At the DFT (r2SCAN) level, a (10-12) grain boundary in Ru with its roomy atom taken out shows an average segregation energy per defect of -0.39 eV, a GB excess volume of 0.901 angstrom and a specific grain boundary resistance of 0.832 fΩ m².
At the r2SCAN (on a learned potential's structure, grain ang: 15, mesh ang: 32, relaxed ang: 10) level, a Σ5(310) boundary in molybdenum with C in interstice 1, O in interstice 2 and another C replacing the tightly packed host atom shows an average segregation energy per defect of -1.87 eV.